Compound  System  Method  Remark  Energy required to push the molecule through the adsorbed layer, relative to the gas [eV]
MoO$_{2}$Cl$_{2}$ adsorbed on Mo(110) with an Cl precoverage of 8.0 nm⁻²  slab area 1.12 × 10⁻¹⁴ cm² per cell  r2SCAN+rVV10//rev-vdW-DF2  a rough estimate, and no saddle; the path's top lies elsewhere  -0.01